DFT results

1. La₂Ir₂Ni intermetallic in C2/m: hybrid DFT (HSE06) DOS near EF (about ±0.4 eV) 0.403 states/eV per atom